Computed values

YZnFeO6 (space group P312)
functional: WC
remark: doubtful
magnetic moment: 0.12 μB per atom